compound & symmetry & method & result \\
\hline
CrSrTe2 & Cmcm & r2SCAN+rVV10 & maximum local moment m_max 3.57 Bohr magnetons; volume magnetization μ0M 0.00 T; E(lowest non-FM order) − E(FM) -129 meV per magnetic atom \\
Hg6Mg5Sr3Te2 & R-3m & r2SCAN+rVV10, from the Fermi surface & mean plasma energy ħω_p 3.74 eV \\
In4Ti8BN3 & P-3m1 & r2SCAN+rVV10 & mean atomic volume 14.7 Å³/atom \\
ScTi3Fe8Si4 & Pm-3m & DFT (r2SCAN) & calculated density 6.76 g/cm3; energy relative to the most stable decomposition products 79 meV per atom; cohesive energy 5.06 eV per atom; N(EF) 0.51 per eV per atom \\
Pt2HfO6 & P-31m & hybrid DFT (HSE06) & theoretical Eg 3.29 eV \\
Na2SnTeO6 & R-3 & hybrid DFT (HSE06) & theoretical minimum direct band gap 2.86 eV; calculated density 5.61 g/cm3 \\
silicon-III & - & DFT (r2SCAN) & formation energy from the elements 0.19 eV per atom \\
SnGeS2 & Pmc2_1 & r2SCAN+rVV10 & max(⟨me*⟩, ⟨mh*⟩) 0.54 mₑ \\